First-principles data

| compound | space group | case | method | calculated band gap [eV] |
|---|---|---|---|---|
| rhombohedral ScSbSe2Te | R3m | - | r²SCAN+D3(BJ) | 0.9 |
| trigonal Cd2SeTe (11-20) | P3m1 | 6.8 Å thick film | optB88-vdW | 1.6 |
| tetragonal Ba2SrCaZr4O12 | I4/mmm | - | HSE06@PBE | 5.1 |
| Ta3Te2S4 | - | free-standing 2D crystal | DFT (PBE) | 0.0 |
| Sn2SSe | Pmn21 | (100) surface, 6.2 Å film | HSE06@PBE | 1.1 |
| rhombohedral Bi2SSeTe | R3m | free-standing 2D crystal, 1L | PBE+D3(BJ) | 1.0 |
| rhombohedral BiSbS3 | R3m | free-standing 2D crystal, 2-layer stack | GLLB-SC | 1.2 |
| MnGa | - | slab cut parallel to the (101) plane, thickness ≈ 9 Å, indexed as {111} in the underlying cubic cell, Al substituted for the outermost Ga | DFT (PBE) | 0.0 |